{"compound": "orthorhombic tungsten dioxide", "space_group": "No. 60", "method": "DFT (r2SCAN)", "light transmittance τ_v of a layer of thickness 200 nm under daylight illumination [%]": 1}
{"compound": "orthorhombic titanium niobium sulfide (TiNbS4)", "space_group": "No. 51", "method": "DFT (r2SCAN)", "light transmittance τ_v of a layer of thickness 200 nm under daylight illumination [%]": 2, "power reflection coefficient at 555 nm [%]": 29, "plasmonic quality factor −ε_1/ε_2 at 555 nm": 0.00, "polarization contrast in reflectance at 555 nm [points]": 16}